Compound	Symmetry	System	Theory	Remark	Result
hexagonal Ni3In	-	substitutional platinum on the indium site, substitution level 1/6	BEEF-vdW	doubtful	M_tot per cell 3.237 μ_B
Co2PtNi3	Amm2, no. 38	neutral missing platinum atom, 36 atoms/cell	DFT-PBEsol	-	average nearest-neighbor outward relaxation at the defect site -0.061 Å; maximum host-atom displacement 0.100 Å
Ti5Ge	Cmmm, no. 65	(100) facet, slab thickness = 7.8 Å	r²SCAN+SOC	-	N(E) within ~0.2 eV of EF 1.151 states/eV per atom
CuMoO4-III	-	(010) facet, slab thickness = 4.8 Å	DFT-r2SCAN	not the ground state; doubtful: two programs disagree under PBEsol	magnetic moment 0.2 μB/atom
Mg3Y3AuCu2	P-62m	(10-10) surface, 12.8 Å film	HSE12	doubtful: it includes the strain energy of another functional's geometry	specific surface energy 1.2 J/m^2
Fe2Pt3Ni	P4/mmm, no. 123	-	DFT-PBEsol	-	elastic modulus C13 176.2 GPa; elastic modulus C33 331.7 GPa; elastic modulus C44 127.9 GPa; largest local spin magnetic moment μ_spin 2.889 μ_B; polycrystalline Poisson's ratio ν (Hill average) 0.304; speed of sound (longitudinal, polycrystalline) 4.883 km/s
Fe5CoNi4	P4/mmm, no. 123	-	DFT-r2SCAN	-	N(E) within ~0.2 eV of EF 0.645 states/eV per atom; electron spin polarization in an energy window around EF -59.83 %; largest local spin magnetic moment μ_spin 2.957 μ_B
Hg2Zn6Se5STe2	P1, no. 1	near pair	DFT-PBEsol	doubtful: the reference from which the result counts may be unsound	E(pair) − E(isolated defects) -0.084 eV
ScInS2	R-3m	(11-20) surface, 7.4 Å film	LAK	-	electron affinity χ 3.5 eV
La2Pd2Bi	P4/mbm, no. 127	neutral antisite bismuth on the lanthanum sublattice, 30 atoms/cell	DFT-r2SCAN	-	N(E) within ~0.4 eV of EF 0.540 states/eV per atom
AgCu9	P4/mmm	(110) surface, 7.3 Å film	r²SCAN+D3(BJ)-ATM	-	computed VBM–CBM gap 0.0 eV
La2AsSb	P63/mmc, no. 194	neutral missing lanthanum atom, 32 atoms/cell	DFT-HSE06	-	N(E) within ~0.4 eV of EF 0.297 states/eV per atom
MgNbCo2	-	(110) film, about 11 Å thick	DFT-r2SCAN	doubtful	vacuum work function 4.3 eV
Sn3Pt2S10	C2/m	-	r²SCAN+D3(BJ)	-	me* 0.71 m0
Y2RuCo	Fm-3m, no. 225	-	DFT (LDA)	-	N(E) within ~0.2 eV of EF 0.588 states/eV per atom; avg. Fermi velocity vF 5.207 10⁵ m/s
Y2Sb	P4/nmm, no. 129	(100) facet, slab thickness = 8.8 Å	DFT-HSE06	-	computed VBM–CBM gap 0.0 eV